AlMe3 adsorbed on AlN(10-10), with one OH on each top Al and one H on each top N, coverage 1.08 per nm², intact by HSE06-D3//r2SCAN+rVV10 (remark: not checked against measurements; counts from the monomer, though the vapour can be largely dimers; the surface is metastable, as it has a lower form) -> adsorption energy (negative if bound) -1.50 eV
hexafluoroacetylacetone (enol) adsorbed on fluorinated monoclinic HfO2(001), with 7.6 bridging F per nm², coverage 0.95 per nm², intact by r2SCAN+rVV10 (remark: not checked against measurements; one of several forms of this termination; the surface is metastable, as it has a lower form; at best metastable, as a reacted form is lower in r2SCAN+rVV10) -> adsorption energy (negative if bound) -1.38 eV
pyrrole adsorbed on diamond(100)-(2×1), with one H on each dimer atom, coverage 0.99 per nm², intact by HSE06-D3//r2SCAN+rVV10 (remark: not checked against measurements) -> adsorption energy (negative if bound) -0.37 eV
cyclo[C(CH2CH3)CH2CH2CH2CH] adsorbed on Al/Co-terminated CoAl(110) by optB88-vdW//rev-vdW-DF2 (remark: the same calculation in rev-vdW-DF2 missed its lab check) -> adsorption energy E$_{ads}$ (negative = bound) -1.02 eV, E$_{f}$ (vs. CH$_{4}$(g), H$_{2}$(g)) 4.86 eV
CH3N(CH3)CH2C(CH3)O adsorbed on Ni/Si-terminated NiSi(111) by RPBE//rev-vdW-DF2 (remark: the same calculation in rev-vdW-DF2 missed its lab check) -> adsorption energy E$_{ads}$ (negative = bound) -0.98 eV, formation energy referenced to gas-phase CH$_{4}$, H$_{2}$O, NH$_{3}$ and H$_{2}$ 5.39 eV
AlBr2I adsorbed on Al-terminated Al3Ta(110) by RPBE//rev-vdW-DF2 (remark: the same calculation in rev-vdW-DF2 missed its lab check) -> adsorption energy E$_{ads}$ (negative = bound) -1.53 eV, E$_{f}$ (vs. Al(s), HBr(g), HI(g), H$_{2}$(g)) -4.36 eV
thiophene adsorbed on bare α-Al2O3(0001), coverage 0.73 per nm², intact by r2SCAN+rVV10 (remark: not checked against measurements) -> adsorption energy (negative if bound) -1.07 eV
HBr adsorbed on fluorinated anatase TiO2(101), with 5.2 terminal F and 5.2 bridging F per nm², coverage 0.86 per nm², intact by ωB97M-V//r2SCAN+rVV10 (remark: not checked against measurements) -> adsorption energy (negative if bound) -0.20 eV